crystal	space group	system	method	remark	result
orthorhombic GaZnBa	Pnma, no. 62	neutral native zinc interstitial, 24-atom supercell, referenced to the pure elements	HSE06	doubtful: it includes the strain energy of another functional's geometry	formation energy 1.11 eV
TiTa2NbC4	P4/mmm	-	HSE06	doubtful: it includes the strain energy of another functional's geometry	ΔHf -0.83 eV per atom
monoclinic Li4SeO5	C2/c, no. 15	vanadium-on-selenium substitution, 1 in every 4 substituted	rVV10+U+SOC	-	total spin moment ms of the cell 1 Bohr magnetons; largest magnitude of the atomic orbital moment μL 0.003 Bohr magnetons
tetragonal IrZrBa	P4/nmm, no. 129	neutral native zirconium interstitial, 24-atom supercell, referenced to the pure elements	r2SCAN+rVV10	-	formation energy 2.51 eV